We ran DFT-PBE on hcp metallic rhodium and found that its density is 12.04 g/cm³, its mean distance to the nearest neighbour is 2.704 Å, its lattice constant a is 2.731 Å, its lattice constant c is 4.395 Å and its mean distance from the Rh site to its 12 nearest neighbours is 2.718 Å. When Rh (fcc, Fm-3m) is measured, the density is 12.5 g/cm³ (298 K). When In2NSb [R3m] is calculated with DFT-PBEsol, the density is 6.455 g/cm³, the mean distance to the nearest neighbour is 2.343 Å, the lattice constant a is 3.881 Å, the lattice constant c is 21.62 Å and the mean distance from the Sb site to its 4 nearest neighbours is 2.810 Å. We ran DFT-PBE on Nb2ZrN3 [P-62m] and found that its density is 7.928 g/cm³, its mean distance to the nearest neighbour is 2.218 Å, its lattice constant a is 5.270 Å, its lattice constant c is 5.558 Å and its mean distance from the Zr site to its 6 nearest neighbours is 2.277 Å. When Bi [I41/amd] is calculated with DFT-PBEsol, the density is 10.72 g/cm³, the mean distance to the nearest neighbour is 3.241 Å, the lattice constant a is 6.270 Å, the lattice constant c is 3.293 Å and the mean distance from the Bi site to its 6 nearest neighbours is 3.259 Å. When Bi (R-3m) is measured, the density is 9747 kg/m³. We ran DFT-PBE on Al2LuLaO6 [P-3m1] and found that its density is 6.142 g/cm³, its mean distance to the nearest neighbour is 1.952 Å, its lattice constant a is 3.559 Å, its lattice constant c is 11.43 Å and its mean distance from the La site to its 6 nearest neighbours is 2.369 Å. When Mg2SiCO6 [R32] is calculated with DFT-PBE, the density is 2.940 g/cm³, the mean distance to the nearest neighbour is 1.567 Å, the lattice constant a is 4.887 Å, the lattice constant c is 15.13 Å and the mean distance from the Mg site to its 6 nearest neighbours is 2.144 Å. We ran DFT-PBEsol on ScBAs2 [Amm2] and found that its density is 4.923 g/cm³, its mean distance to the nearest neighbour is 2.147 Å, its lattice constant a is 17.76 Å, its lattice constant b is 5.588 Å, its lattice constant c is 5.591 Å and its mean distance from the As site to its first shell of neighbours is 2.012 Å. When Ni2AuSbO4 [P2/m] is calculated with DFT-PBEsol, the density is 8.296 g/cm³, the mean distance to the nearest neighbour is 1.955 Å, the lattice constant a is 4.277 Å, the lattice constant b is 5.269 Å, the lattice constant c is 4.448 Å and the β of the conventional cell is 93.11 °. We ran DFT-PBEsol on Co4BC [I422] and found that its density is 8.669 g/cm³, its mean distance to the nearest neighbour is 2.081 Å, its lattice constant a is 4.823 Å, its lattice constant c is 4.258 Å and its mean distance from the Co site to its 4 nearest neighbours is 2.081 Å. We ran DFT-PBEsol on NiCo2Cu [P4/mmm] and found that its density is 9.365 g/cm³, its mean distance to the nearest neighbour is 2.432 Å, its lattice constant a is 3.439 Å, its lattice constant c is 3.600 Å and its mean distance from the Cu site to its 12 nearest neighbours is 2.470 Å. When Ga2InN2Sb [I-4m2] is calculated with DFT-PBEsol, the density is 6.333 g/cm³, the mean distance to the nearest neighbour is 2.150 Å, the lattice constant a is 3.563 Å, the lattice constant c is 16.69 Å and the mean distance from the N site to its 4 nearest neighbours is 2.105 Å. When NaLiO2 [P63/mmc] is calculated with DFT-r2SCAN, the density is 2.497 g/cm³, the mean distance to the nearest neighbour is 1.913 Å, the lattice constant a is 3.557 Å, the lattice constant c is 7.516 Å and the mean distance from the O site to its first shell of neighbours is 1.564 Å. We ran DFT-PBEsol on TiZn2GeO6 [R3] and found that its density is 5.839 g/cm³, its mean distance to the nearest neighbour is 1.902 Å, its lattice constant a is 5.053 Å, its lattice constant c is 13.40 Å and its mean distance from the Ti site to its 6 nearest neighbours is 1.976 Å. We ran rev-vdW-DF2 on Pb4SSe2Te [Pm] and found that its density is 7.891 g/cm³, its mean distance to the nearest neighbour is 3.017 Å, its lattice constant a is 4.420 Å, its lattice constant b is 4.394 Å, its lattice constant c is 12.42 Å and its β of the conventional cell is 90.04 °. When CoPtRu2Si4 [Pm] is calculated with DFT-PBE, the density is 8.734 g/cm³, the mean distance to the nearest neighbour is 2.380 Å, the lattice constant a is 5.593 Å, the lattice constant b is 3.056 Å, the lattice constant c is 6.323 Å and the β of the conventional cell is 90.34 °. When HgMgSe2 [R3m] is calculated with DFT (LDA), the density is 5.976 g/cm³, the mean distance to the nearest neighbour is 2.568 Å, the lattice constant a is 4.244 Å, the lattice constant c is 20.46 Å and the mean distance from the Hg site to its 4 nearest neighbours is 2.621 Å. We ran DFT-PBE on elemental gallium-III and found that its density is 6.130 g/cm³, its mean distance to the nearest neighbour is 2.982 Å, its lattice constant a is 3.004 Å, its lattice constant c is 4.185 Å and its mean distance from the Ga site to its 12 nearest neighbours is 2.989 Å. Experimentally, Ga (complex, Cmce) has a density of 5.91 g/cm³ (298 K). We ran DFT-PBEsol on PbHg2Se2Te [Immm] and found that its density is 9.403 g/cm³, its mean distance to the nearest neighbour is 2.837 Å, its lattice constant a is 4.114 Å, its lattice constant b is 6.243 Å, its lattice constant c is 12.29 Å and its mean distance from the Pb site to its 6 nearest neighbours is 3.027 Å. We ran DFT-PBE on half-Heusler ScAuSn [F-43m] (+1.5% uniaxial strain along [001]) and found that its density is 8.631 g/cm³, its mean distance to the nearest neighbour is 2.825 Å, its shortest distance from Sn to its first shell of neighbours is 2.825 Å, its longest distance from Sn to its first shell of neighbours is 2.825 Å and its mean transverse strain is -0.502 %. When simple cubic elemental silicon is calculated with DFT-PBE, the density is 2.861 g/cm³, the mean distance to the nearest neighbour is 2.536 Å, the lattice constant a is 2.536 Å and the mean distance from the Si site to its 3 nearest neighbours is 2.536 Å. In the lab, Si (phase not stated) shows a density of 2.33 g/cm³ (77 K). When Nb2Ti3ZrN6 [P4/mmm] is calculated with DFT-r2SCAN, the density is 6.699 g/cm³, the mean distance to the nearest neighbour is 2.120 Å, the lattice constant a is 3.096 Å, the lattice constant c is 13.05 Å and the mean distance from the Zr site to its 6 nearest neighbours is 2.217 Å. When NbTaP2 [P-6] is calculated with DFT-PBEsol, the density is 7.906 g/cm³, the mean distance to the nearest neighbour is 2.426 Å, the lattice constant a is 6.126 Å, the lattice constant c is 6.511 Å and the mean distance from the P site to its 5 nearest neighbours is 2.477 Å. We ran DFT-PBEsol on LuScInN3 [Imm2] and found that its density is 8.502 g/cm³, its mean distance to the nearest neighbour is 2.270 Å, its lattice constant a is 3.274 Å, its lattice constant b is 4.625 Å, its lattice constant c is 9.718 Å and its mean distance from the Lu site to its 6 nearest neighbours is 2.309 Å. When BeCdO2 [P3m1] is calculated with DFT-PBE, the density is 5.560 g/cm³, the mean distance to the nearest neighbour is 1.835 Å, the lattice constant a is 3.105 Å, the lattice constant c is 16.46 Å and the mean distance from the Cd site to its 4 nearest neighbours is 2.168 Å. We ran DFT-PBEsol on zinc silicon nitride [P3m1] and found that its density is 4.825 g/cm³, its mean distance to the nearest neighbour is 1.781 Å, its lattice constant a is 3.044 Å, its lattice constant c is 5.210 Å and its mean distance from the Zn site to its 4 nearest neighbours is 1.974 Å. When AgNi2Al3 [P2/m] is calculated with DFT-r2SCAN, the density is 6.351 g/cm³, the mean distance to the nearest neighbour is 2.471 Å, the lattice constant a is 4.294 Å, the lattice constant b is 2.890 Å, the lattice constant c is 6.486 Å and the β of the conventional cell is 95.87 °. When Cu3Au-type Ir3Ta ((001) in-plane biaxial strain of +1.5%) is calculated with DFT-r2SCAN, the density is 20.76 g/cm³, the mean distance to the nearest neighbour is 2.765 Å, the shortest distance from Ir to its first shell of neighbours is 2.765 Å, the longest distance from Ir to its first shell of neighbours is 2.803 Å and the strain normal to the (001) plane is -1.236 %. In experiments on unstrained Ir3Ta (Pm-3m), the density is 20.6 g/cm³ (approximate). When GeCO4 [Cc] is calculated with DFT-PBEsol, the density is 3.721 g/cm³, the mean distance to the nearest neighbour is 1.448 Å, the lattice constant a is 7.976 Å, the lattice constant b is 4.441 Å, the lattice constant c is 8.166 Å and the β of the conventional cell is 113.5 °. When CuRu3 [P-6m2] is calculated with DFT-PBEsol, the density is 11.67 g/cm³, the mean distance to the nearest neighbour is 2.601 Å, the lattice constant a is 2.671 Å, the lattice constant c is 8.449 Å and the mean distance from the Ru site to its 12 nearest neighbours is 2.638 Å. When ZnCdMg2O4 [P3m1] (ordered P3m1 structure with 30% unlike-atom pairs) is calculated with DFT-PBE, the density is 4.508 g/cm³, the mean distance to the nearest neighbour is 2.014 Å, the lattice constant a is 3.365 Å and the lattice constant c is 21.82 Å. We ran DFT-PBEsol on PbGe3 [P-4m2] and found that its density is 6.528 g/cm³, its mean distance to the nearest neighbour is 2.557 Å, its lattice constant a is 4.218 Å, its lattice constant c is 6.077 Å and its mean distance from the Pb site to its 4 nearest neighbours is 2.693 Å. We ran DFT-PBE on WTaN2 [P-6m2] and found that its density is 15.31 g/cm³, its mean distance to the nearest neighbour is 2.214 Å, its lattice constant a is 2.913 Å, its lattice constant c is 5.797 Å and its mean distance from the W site to its 6 nearest neighbours is 2.209 Å.